DFT results

1. Rh3Cu3Al2 (R-3m): revPBE (remark: doubtful: it includes the strain energy of another functional's geometry) heat of formation -0.28 eV/atom
2. B4N3Sb (Pmm2): DFT (LDA) (remark: doubtful: it includes the strain energy of another functional's geometry) heat of formation 0.02 eV/atom
3. TiIr2NiSi4 (Pm): SevenNet-l3i5 (machine-learned potential) (remark: doubtful: it relaxed to a cell whose proportions differ from the given one's by over 8%) heat of formation -0.51 eV/atom
4. InAlO3 (R32): DFT (LDA) heat of formation -2.56 eV/atom
5. YScInN3 (Cmmm): SevenNet-0+D3(BJ) (machine-learned potential) heat of formation -1.28 eV/atom
6. BaSr2Sn3O9 (P4/mmm): DFT (PBE) (remark: doubtful: it includes the strain energy of another functional's geometry) heat of formation -2.05 eV/atom
7. HfSiC2 (R3m): DFT (PBE) heat of formation -0.02 eV/atom
8. HfTi3MoN5 (R3m): DFT (PBE) heat of formation -1.40 eV/atom
9. LaInSc2O6 (R32): DFT (PBEsol) heat of formation -3.04 eV/atom
10. IrAgCuAl9 (P4mm): DFT (r2SCAN) (remark: doubtful: it includes the strain energy of another functional's geometry) heat of formation -0.15 eV/atom
11. Mg2CdO3 (Immm): MACE-MPA-0 (machine-learned potential) heat of formation -2.20 eV/atom
12. TaSi5C2Ge4 (Pm): PET-MAD-S 1.6 (machine-learned potential) heat of formation 0.26 eV/atom